{"compound": "tetragonal Hf2Pt9Sb", "space_group": "No. 123", "method": "r2SCAN meta-GGA", "average QTAIM charge of Hf [e]": 2.01, "average QTAIM charge of Pt [e]": -0.55, "average QTAIM charge of Sb [e]": 0.90}
{"compound": "orthorhombic FeMn3Zr2", "space_group": "No. 40", "method": "r2SCAN meta-GGA", "average QTAIM charge of Zr [e]": 1.20, "average QTAIM charge of Mn [e]": -0.52, "average QTAIM charge of Fe [e]": -0.86}
{"compound": "tetragonal CuSn6Sr", "space_group": "No. 123", "method": "r2SCAN meta-GGA", "average QTAIM charge of Sr [e]": 1.42, "average QTAIM charge of Cu [e]": -0.21, "average QTAIM charge of Sn [e]": -0.20}
{"compound": "tetragonal SnTi3", "space_group": "No. 139", "method": "r2SCAN meta-GGA", "average QTAIM charge of Ti [e]": 0.56, "average QTAIM charge of Sn [e]": -1.67}